Calculated properties

Formula & Space group & Case & Functional & Result \\
\hline
ordered Ta0.5Nb0.5N & P-6m2 & +4.5% uniaxial strain parallel to [11-20] & PBE & electronic DOS in a window of about ±0.2 eV centered on the Fermi energy 0.075 states/eV per atom; strain-induced change in total energy 32.52 meV per atom; stress along the uniaxial loading direction (positive for tension) 20.61 GPa \\
In2Ga2AsP3 & R3m & - & PBE+D3(BJ) & cell volume per atom 24 Å^3/atom \\